| formula | space group | system | method | net spin on all the Hf atoms [electrons] | net spin on all the O atoms [electrons] | net spin on all the Ti atoms [electrons] |
|---|---|---|---|---|---|---|
| monoclinic HfO2 | P21/c | Ti on Hf's site, charge -2, spin 1, about C1 symmetry | PBEsol on HSE06 geometries | 0.28 | 0.35 | 1.38 |